Calculated properties

| Crystal | Symmetry | System | Theory | Remark | Result |
|---|---|---|---|---|---|
| Ba2TiRuO6 | P4/mmm | - | SevenNet-0 (machine-learned potential) | - | mean atomic volume 13 Å³/atom |
| GeSb | Fm-3m | +1% biaxial strain in the (001) plane | DFT-PBE | doubtful | N(E<sub>F</sub>) 0.552 states/eV per atom |
| HfZrO<sub>4</sub> (HZO) | P-4m2 | -0.8% biaxial strain in the (001) plane | GW (G₀W₀@LDA) | - | calculated minimum direct energy gap 6.196 eV |
| ZrCu | R-3m | - | SevenNet-l3i5 (machine-learned potential) | doubtful: it relaxed to a cell whose proportions differ from the given one's by over 8% | ΔH<sub>f</sub> 0.2 eV atom⁻¹ |
| ZrWMo<sub>2</sub>N<sub>4</sub> | P2/m | at 4.5 GPa | MACE-MPA-0 (machine-learned potential) | - | mean atomic volume 10 Å³/atom |
| Pb<sub>5</sub>SSe<sub>2</sub>Te<sub>2</sub> | Imm2 | - | DFT-PBEsol | - | calculated E<sub>g</sub> 0.2 eV |
| Hf4CrCN4 | R3m | on the lattice of Hf4TiCN4 | DFT-PBEsol | - | mean distance to the closest neighbouring atom 2.216 Å; ⟨d<sub>NN</sub>⟩ (Cr site, 6-fold coordination) 2.136 Å |
| PbZnO<sub>2</sub> | P4mm | +2.4% uniaxial strain along [110] | DFT (LDA) | doubtful | harmonic average of the effective mass of holes over crystal directions 0.836 mₑ |